First-principles data

Within PET-OMat-S (machine-learned potential), InB3N4 [P-43m] is found to have an incompressibility of 254 GPa.

Within PBEsol+D3, Sb3O4Br [P4/mmm] is found to have an incompressibility of 84 GPa.

Within PET-OMat-S+D3(BJ) (machine-learned potential), Cd3Hg3SeTe5 [Pmm2] is found to have an incompressibility of 41 GPa.

RuPtGaAl [F-43m] was studied in HISS, where its incompressibility equals 236 GPa.

InVO4 [Cmcm] was studied in PET-OMAD-S (machine-learned potential), where its incompressibility equals 82 GPa. In the lab, InVO4 (Cmcm) shows a bulk modulus of 69 GPa (CrVO4-type).

CaMgRh2Ge2 [P-3m1] was studied in PET-OMat-S (machine-learned potential), where its incompressibility equals 80 GPa.

Within PET-OMAD-S (machine-learned potential), Cd5OS4 [I-4m2] is found to have an incompressibility of 67 GPa.

GaAl2As2Sb [P3m1] was studied in DFT (PBEsol), where its incompressibility equals 63 GPa.

Within PET-OMAD-S (machine-learned potential), ordered Ta0.75Nb0.25W [P4/mmm] is found to have an incompressibility of 229 GPa.

Rb4Pd2SeS3 [Cm] was studied in MACE-MPA-0 (machine-learned potential), where its incompressibility equals 29 GPa.

ordered Sn0.2Si0.8C [I-4m2] was studied in r2SCAN meta-GGA, where its incompressibility equals 206 GPa.

Within PET-OMat-S (machine-learned potential), BeCd2Se3 [P3m1] is found to have an incompressibility of 50 GPa.